Compound & Space group & System & Method & Remark & Result \\
\hline
amorphous In-Zn oxide (In:Zn = 1:1) & - & O atom (bonded to 3 In and 1 Zn; 3.28 Å from the defect) at an O vacancy (charge +2; the missing O was bonded to 3 In and 1 Zn; nearest metals In at 2.1 Å, Zn at 2.5 Å, In at 2.6 Å, In at 2.6 Å and In at 3.5 Å) & r²SCAN & not checked against measurements; a learned potential made the glass; includes a lasting rearrangement of the glass; without the cell's charged background, about 0.2 eV higher per unit of positive charge; with the core hole its sign may differ & initial-state oxygen 1s core-electron binding energy minus its mean value in the film without defects 0.12 eV; initial-state O 1s core-level binding energy shift relative to the same atom in the defect-free structure -0.01 eV \\
cubic Al3 Sc1 & Pm-3m, #221 & Ti diffusion via vacancies, substitutional on the Al site, paired with V_Al & PBEsol on r2SCAN geometries & not checked against measurements; an upper bound; activation energies built on it missed their lab check & Em (3D) 1.18 eV; highest saddle-point energy for solute jumps, relative to the most stable solute–vacancy pair 0.87 eV \\
gaseous HfCp(NMe2)3 & - & name: (cyclopentadienyl)tris(dimethylamido)hafnium & binary-encounter-Bethe (BEB) theory on Hartree-Fock orbitals with an ωB97M-V threshold & not checked against measurements; Hartree-Fock's electronic state may differ from DFT's & σ_max (total electron-impact ionization) 38.2 Å²; E(σ_max) for electron-impact ionization 75 eV \\
HF on clean anatase TiO2(101) & - & associative (non-dissociative) adsorption at 0.86 nm⁻² & ωB97M-V//r2SCAN+rVV10 & not checked against measurements & adsorption energy, defined as E(adsorbate/surface) − E(surface) − E(free adsorbate) -0.63 eV \\